With rVV10, we obtain for Hf2Pt2Se7Te in P3m1, trigonal a lowest optical phonon at the zone centre (negative if imaginary) of 17.00 cm⁻¹.
With PET-MAD-S 1.6 (machine-learned potential), we obtain for BaZnSi3 in I-4m2 an elastic constant C44 of 31.34 GPa, a Poisson's ratio (Hill average) of 0.312, a longitudinal speed of sound in a polycrystal of 4.553 km/s, a transverse speed of sound in a polycrystal of 2.380 km/s and an elastic Debye temperature of 290.6 K.
With r²SCAN, we obtain for c-zirconium(IV) nitride (under biaxial strain of +1% in the (110) plane) a calculated smallest direct gap of 0.992 eV. When unstrained Zr3N4 (cubic (c-Zr3N4), I-43d) is measured, the band gap is 1.6 eV.
With PET-MAD-S 1.6 (machine-learned potential), we obtain for BNiRh2Y in P4/mmm, tetragonal ([100] axis strained uniaxially by -1%) a volume of 14.0 Å³ per atom.
With SG4, we obtain for Ag2LaNi3 in Cmmm, orthorhombic a volume of 16.3 Å³ per atom.
Calculations on Co4GeMn3 in I4/mmm, tetragonal with PBEsol yield a bulk modulus of 229 GPa.
Calculations on AgCu5 in P-62m, hexagonal (lattice fixed to that of AgZn5) with r²SCAN+SOC yield a density of states within about 0.2 eV of the Fermi level of 0.316 states/eV per atom.
Calculations on LaCuOTe in P4/nmm with PBEsol yield a lowest optical phonon at the zone centre (negative if imaginary) of 25.16 cm⁻¹.